We ran rev-vdW-DF2 on the reaction Ir(C2H4)2(acac)* → Ir(C2H4)(acac)* + C2H4* on Ir(211) precovered with 2.2 Si per nm² (1.82 nm² cell, acac: acetylacetonate) (remark: this method missed its lab check on clean surfaces' barriers; only an estimate, as no saddle converged; the clean surface's value is doubtful; it binds differently on the clean surface) and found that its transition-state destabilisation relative to the clean surface, both energies referenced to the gas (positive = less stable) is -0.04 eV.
When the reaction (CH3)3CNH2* → CH3C(CH2)(CH3)NH2* + H* on Ru(0001) precovered with 2.9 tmm per nm² (1.02 nm² cell, tmm: trimethylenemethane) is calculated with r2SCAN+rVV10//rev-vdW-DF2 (remark: the same calculation in rev-vdW-DF2 missed its lab check on clean surfaces' barriers; it binds differently on the clean surface), the transition-state destabilisation relative to the clean surface, both energies referenced to the gas (positive = less stable) is 1.32 eV.
When the reaction Rh(MeCp)(chd)* + O* → Rh(cyclo[CH2CHCHCHCHCH])(MeCp)* + OH* on Rh(211) precovered with 7.9 O per nm² (1.78 nm² cell, chd: 1,3-cyclohexadiene) is calculated with rev-vdW-DF2 (remark: this method missed its lab check on clean surfaces' barriers; the layer rearranges into a higher form than its reference, and a lower one may exist; it binds differently on the clean surface; the clean surface's cell may differ in width), the transition-state destabilisation relative to the clean surface, both energies referenced to the gas (positive = less stable) is 2.52 eV.
When the reaction MoCp(CO)2(NO)* → Mo(CO)2(NO)* + (Cp)* on Mo(110) precovered with 4.6 NH per nm² (in-plane cell area 1.75 nm²) is calculated with rev-vdW-DF2 (remark: this method missed its lab check on clean surfaces' barriers; the barrier may be far too high, as the path may not begin at the reactant's lowest pose; DFT didn't follow the whole path; the clean surface's value is doubtful), the transition-state destabilisation relative to the clean surface, both energies referenced to the gas (positive = less stable) is 0.61 eV.